r2SCAN on an unrelaxed geometry taken from a crystal predicts that gaseous Pd(C11H21N2)2 (C11H21N2 has SMILES CC(=CC(C)=NC(C)C)[N-]C(C)C) (from the crystal with space group P1̄, Z = 2 per primitive cell) has a relative energy of S = 1, referenced to S = 0 of 195 kJ mol⁻¹.